Simulation summary

one Cu atom on defect-free freestanding single-layer 1T-HfSe2, relaxed adsorbed position, 48 atoms per periodic cell of the sheet | r2SCAN+rVV10 (remark: the spin state depends on the k-mesh) | highest occupied level relative to vacuum on the atom side -5.03 eV | bottom empty electronic level, measured from the vacuum level on the side where the atom sits -4.89 eV
free-standing monolayer 1H-MoS2 at 4% biaxial tension with two S vacancies, one in each face and as close as possible, plus one adsorbed Ru atom, relaxed adsorbed position, 79 atoms per periodic cell of the sheet | r2SCAN+rVV10 | highest occupied level relative to vacuum on the atom side -5.76 eV | bottom empty electronic level, measured from the vacuum level on the side where the atom sits -5.25 eV
one Ta adatom on free-standing monolayer 1H-MoS2 with a 21.8° pentagon-heptagon tilt boundary containing S-S bonds, relaxed adsorbed position, 120 atoms per periodic cell of the sheet | HSE06+rVV10 on r2SCAN+rVV10 geometries (remark: the cell has a second, opposite boundary) | highest occupied level relative to vacuum on the atom side -5.82 eV | bottom empty electronic level, measured from the vacuum level on the side where the atom sits -5.41 eV
Nb adatom on a free-standing 1T-ZrS2 monolayer containing a single top-layer S vacancy, at its adsorption site for approach from above, sheet supercell of 47 atoms | r2SCAN+rVV10 | highest occupied level relative to vacuum on the atom side -5.35 eV | bottom empty electronic level, measured from the vacuum level on the side where the atom sits -4.76 eV
one V atom on unsupported monolayer h-BN with a four-atom pore (one N and its three neighbours missing), relaxed adsorbed position, 68 atoms per periodic cell of the sheet | HSE06+rVV10 on r2SCAN+rVV10 geometries | highest occupied level relative to vacuum on the atom side -6.22 eV | bottom empty electronic level, measured from the vacuum level on the side where the atom sits -5.36 eV
single tungsten adatom on a suspended hexagonal SiO2 bilayer without defects, relaxed adsorbed position, 84 atoms per periodic cell of the sheet | HSE06+rVV10 on r2SCAN+rVV10 geometries | highest occupied level relative to vacuum on the atom side -4.76 eV | bottom empty electronic level, measured from the vacuum level on the side where the atom sits -2.58 eV
one In atom on an ideal, vacancy-free InSe ML membrane (freestanding), relaxed adsorbed position, 64 atoms per periodic cell of the sheet | HSE06+rVV10 on r2SCAN+rVV10 geometries (remark: the spin state depends on the k-mesh) | highest occupied level relative to vacuum on the atom side -3.85 eV | bottom empty electronic level, measured from the vacuum level on the side where the atom sits -3.71 eV
single Au atom on freestanding pristine monolayer 1H-WSe2, relaxed adsorbed position, 81 atoms per periodic cell of the sheet | r2SCAN+rVV10 | highest occupied level relative to vacuum on the atom side -5.04 eV | bottom empty electronic level, measured from the vacuum level on the side where the atom sits -4.47 eV
one W atom on free-standing monolayer 1H-WS2 with two neighbouring S vacancies in the upper face, where it lands from above, in a periodic sheet of 79 atoms | r2SCAN+rVV10 | highest occupied level relative to vacuum on the atom side -5.11 eV | bottom empty electronic level, measured from the vacuum level on the side where the atom sits -4.35 eV
free-standing defect-free H-phase WSe2 monolayer with one Ir adatom, at 6% biaxial tensile strain, relaxed adsorbed position, 81 atoms per periodic cell of the sheet | HSE06+rVV10 on r2SCAN+rVV10 geometries | highest occupied level relative to vacuum on the atom side -5.54 eV | bottom empty electronic level, measured from the vacuum level on the side where the atom sits -4.72 eV
Na adatom on a free-standing 1T-SnS2 monolayer containing a single top-layer S vacancy, at its adsorption site for approach from above, sheet supercell of 47 atoms | HSE06+rVV10 on r2SCAN+rVV10 geometries | highest occupied level relative to vacuum on the atom side -5.15 eV | bottom empty electronic level, measured from the vacuum level on the side where the atom sits -4.51 eV
single In atom on free-standing ML 1T-PtS2 with a top-bottom S vacancy pair at the shortest possible separation, relaxed adsorbed position, 46 atoms per periodic cell of the sheet | HSE06+rVV10 on r2SCAN+rVV10 geometries | highest occupied level relative to vacuum on the atom side -5.97 eV | bottom empty electronic level, measured from the vacuum level on the side where the atom sits -4.73 eV